Calculated properties

bare W(110) surface, reaction [S]* + SiH(NMe2)3 → NMe2* + [S]SiH(NMe2)2* (SiH(NMe2)3 = tris(dimethylamino)silane) at a full inhibitor layer of butanethiol (bound by BuSH → C4H9* + S* + ½ H2; 2.7 per nm²), 1.48 nm² cell, gas at 10 Pa by transition-state theory on r2SCAN+rVV10 (remark: not checked against measurements; an unconfirmed saddle; with estimated vibrations) → log10 of the prefactor of the reaction from the adsorbed state in s⁻¹ (250 °C) 10.3, log10 of the rate constant of the reaction from the adsorbed state in s⁻¹ (250 °C) -20.1
bare Ru(0001), reaction Ru(acac)2(CO)2 → Ru(acac)(CO)2* + acac* (Ru(acac)2(CO)2 = bis(acetylacetonato)dicarbonylruthenium), 1.57 nm² cell, gas at 10 Pa by transition-state theory on r2SCAN+rVV10 (remark: this method missed its lab check on sticking probabilities; a higher saddle may lie on the way; crowded by its periodic images; the adsorbed molecule has a nearly broken bond; with estimated vibrations) → log10 of the prefactor of the reaction from the adsorbed state in s⁻¹ (250 °C) 13.6, log10 of the rate constant of the reaction from the adsorbed state in s⁻¹ (250 °C) 5.7
bare Mo(110) surface, reaction [C5H13O2Si]* + Ru(tmm)(CO)3 → [C5H13O2Si]Ru(tmm)(CO)2* + CO (Ru(tmm)(CO)3 = tricarbonyl(trimethylenemethane)ruthenium) at a full inhibitor layer of trimethoxy(propyl)silane (bound by Si(nPr)(OMe)3 → SiC5H13O2* + CH2O* + ½ H2; 2.0 per nm²), 1.54 nm² cell, gas at 10 Pa by transition-state theory on r2SCAN+rVV10 (remark: not checked against measurements; from a constrained structure, not a true saddle; with estimated vibrations) → log10 of the prefactor of the reaction from the adsorbed state in s⁻¹ (250 °C) 10.6, log10 of the rate constant of the reaction from the adsorbed state in s⁻¹ (250 °C) -7.5
a-Al2O3 with an OH site density of 7.2 sites/nm², reaction O-H* + MoO2Cl2 → O-MoO2Cl* + HCl at a full inhibitor layer of ethanol (bound by EtOH + OH* → C2H5O* + H2O; 5.4 per nm²), less one molecule per cell,, 1.11 nm² cell, gas at 10 Pa by transition-state theory on r2SCAN+rVV10 (remark: not checked against measurements; one patch of a glass that a learned potential made; the slab has a lower form; with estimated vibrations) → log10 of the prefactor of the reaction from the adsorbed state in s⁻¹ (400 °C) 13.2, log10 of the rate constant of the reaction from the adsorbed state in s⁻¹ (400 °C) 9.1
amorphous HfO2 with 6.7 OH per nm², reaction O-[C4H12NSi]* + HfCl4 → O-HfCl3* + [C4H12NSi]Cl at a full inhibitor layer of bis(dimethylamino)dimethylsilane (bound by SiMe2(NMe2)2 + H* → SiC4H12N* + C2H7N; 1.7 per nm²), less one molecule per cell,, 1.19 nm² cell, gas at 10 Pa by transition-state theory on r2SCAN+rVV10 (remark: not checked against measurements; from a constrained structure, not a true saddle; one patch of a glass that a learned potential made; other bonds change too; with estimated vibrations) → log10 of the prefactor of the reaction from the adsorbed state in s⁻¹ (250 °C) 13.1, log10 of the rate constant of the reaction from the adsorbed state in s⁻¹ (250 °C) -4.9
methylated a-SiO2 representing SiOCH, with surface densities of 2.8 nm⁻² for Si-CH3 and 1.4 nm⁻² for OH, reaction [C7H5O2]* + Ru(EtCp)2 → EtCp* + [C7H5O2]Ru(EtCp) (Ru(EtCp)2 = bis(ethylcyclopentadienyl)ruthenium) at a full inhibitor layer of benzoic acid (bound by PhCOOH + OH* → C7H5O2* + H2O; 0.7 per nm²), 1.45 nm² cell, gas at 10 Pa by transition-state theory on r2SCAN+rVV10 (remark: not checked against measurements; a higher saddle may lie on the way; from a constrained structure, not a true saddle; one patch of a glass that a learned potential made; the slab may have a lower form; with estimated vibrations) → log10 of the prefactor of the reaction from the adsorbed state in s⁻¹ (250 °C) 13.2, log10 of the rate constant of the reaction from the adsorbed state in s⁻¹ (250 °C) -25.1
bare C54 TiSi2(001) surface, reaction AcOH → C2H3O2* + H* (by C-H scission; AcOH = acetic acid), 1.57 nm² cell, gas at 10 Pa by transition-state theory on r2SCAN+rVV10 (remark: this method missed its lab check on sticking probabilities; includes a rearrangement of the surface; the slab has a lower form; with estimated vibrations) → log10 of the prefactor of the reaction from the adsorbed state in s⁻¹ (250 °C) 13.0, log10 of the rate constant of the reaction from the adsorbed state in s⁻¹ (250 °C) -2.7
a-TiO2 with an OH site density of 4.1 sites/nm², reaction O-H* + Hf(MeCp)2Me2 → O-Hf(MeCp)Me2* + MeCpH (Hf(MeCp)2Me2 = dimethylbis(methylcyclopentadienyl)hafnium), 1.46 nm² cell, gas at 10 Pa by transition-state theory on r2SCAN+rVV10 (remark: this method missed its lab check on sticking probabilities; an upper limit; one patch of a glass that a learned potential made; with estimated vibrations) → log10 of the prefactor of the reaction from the adsorbed state in s⁻¹ (250 °C) 11.8, log10 of the rate constant of the reaction from the adsorbed state in s⁻¹ (250 °C) 2.8
amorphous Si3N4 with 4.3 NH2 and 4.3 NH per nm², reaction N-[C4H8O]* + Ru(EtCp)2 → N-Ru(EtCp)* + [C4H8O]EtCp* (Ru(EtCp)2 = bis(ethylcyclopentadienyl)ruthenium) at a full inhibitor layer of butanal (bound by butanal → C4H8O*; 0.9 per nm²), 1.16 nm² cell, gas at 10 Pa by transition-state theory on r2SCAN+rVV10 (remark: not checked against measurements; a structure isn't fully relaxed; from a constrained structure, not a true saddle; its edge-sharing tetrahedra may be unusually reactive; one patch of a glass that a learned potential made; the slab has a lower form; with estimated vibrations) → log10 of the prefactor of the reaction from the adsorbed state in s⁻¹ (250 °C) 12.9, log10 of the rate constant of the reaction from the adsorbed state in s⁻¹ (250 °C) -43.8
bare Cu(111) surface, reaction Hf(OtBu)4 → Hf(OtBu)3* + OtBu* (Hf(OtBu)4 = tetrakis(tert-butoxo)hafnium) at a full inhibitor layer of pyridine (bound by pyridine → C5H4N* + ½ H2; 4.7 per nm²), 1.48 nm² cell, gas at 10 Pa by transition-state theory on r2SCAN+rVV10 (remark: not checked against measurements; a surface atom is drawn up, over an unknown barrier; from a constrained structure, not a true saddle; with estimated vibrations) → log10 of the prefactor of the reaction from the adsorbed state in s⁻¹ (250 °C) 12.7, log10 of the rate constant of the reaction from the adsorbed state in s⁻¹ (250 °C) -28.7
Si(110) at 1 ML H coverage (one H on every top-layer Si), reaction SnCl4 → SnCl3* + Cl* (opening one of the surface's Si-Si bonds), 1.25 nm² cell, gas at 10 Pa by transition-state theory on r2SCAN+rVV10 (remark: this method missed its lab check on sticking probabilities; a lower path may exist; with estimated vibrations) → log10 of the prefactor of the reaction from the adsorbed state in s⁻¹ (250 °C) 12.1, log10 of the rate constant of the reaction from the adsorbed state in s⁻¹ (250 °C) -9.0
hydroxylated monoclinic ZrO2(-111) with 4.5 bridging OH nm⁻², reaction O-H* + Ru(EtCp)(NC4H4) → O-Ru(NC4H4)* + EtCpH (Ru(EtCp)(NC4H4) = (ethylcyclopentadienyl)(pyrrolyl)ruthenium), 1.33 nm² cell, gas at 10 Pa by transition-state theory on r2SCAN+rVV10 (remark: this method missed its lab check on sticking probabilities; a higher saddle may lie on the way; with estimated vibrations) → log10 of the prefactor of the reaction from the adsorbed state in s⁻¹ (250 °C) 14.1, log10 of the rate constant of the reaction from the adsorbed state in s⁻¹ (250 °C) -4.5